Calculated properties

Compound; Symmetry; Method; Result
PdRhZr4; #65; r2SCAN; "imaginary part of the dielectric constant due to interband transitions at 3 eV 14; imaginary part of the dielectric constant due to interband transitions at 5 eV 12"
Al2IrNb; #123; r2SCAN; "imaginary part of the dielectric constant due to interband transitions at 0.5 eV 22; imaginary part of the dielectric constant due to interband transitions at 0.75 eV 31; imaginary part of the dielectric constant due to interband transitions at 1 eV 31; imaginary part of the dielectric constant due to interband transitions at 1.25 eV 26; imaginary part of the dielectric constant due to interband transitions at 1.5 eV 23; imaginary part of the dielectric constant due to interband transitions at 2 eV 21"
(H3O)Ga(H5O2)F5·2H2O; Pc; HSE06; "calculated smallest direct band-gap energy E_g,dir 7.83 eV; calculated band gap in the presence of spin-orbit coupling 7.75 eV"
CoCu2Br5; #8; HSE06; "magnitude of the largest Co magnetic moment within atomic spheres 2.60 μB; magnitude of the largest Cu magnetic moment within atomic spheres 0.31 μB; magnitude of the largest Br magnetic moment within atomic spheres 0.12 μB"
CrAg2O2; #164; r2SCAN+U; DOS at the Fermi level 0.31 per eV per atom
CaNiNpO6; C2/c; r2SCAN+U; absolute local spin moment on Ni including SOC 0.98 μB
RuLaPN; #129; r2SCAN; "elastic shear modulus 97.8 GPa; Young's modulus 248 GPa; Poisson's ratio ν 0.27; density 7.43 g/cm³; K 177 GPa; A^U 0.18"
Ca2RhIrZn; Imm2; r2SCAN; compression modulus 87 GPa